DFT results

Task: estimate the DFT (PBEsol) result for PrCs3O3 (C2/m, #12).
Answer: f → unoccupied band transition energy within Hubbard-I 3.7 eV

Task: estimate the DFT (PBEsol) result for TmNaTe2 (R-3m, #166).
Answer: f → unoccupied band transition energy within Hubbard-I 6.1 eV